the reaction MoOBr2* → MoOBr* + Br* on Mo/Si-terminated tetragonal MoSi2(110)
functional: r2SCAN+rVV10//rev-vdW-DF2
remark: the same calculation in rev-vdW-DF2 missed its lab check
reaction barrier measured from the adsorbed reactant: 0.80 eV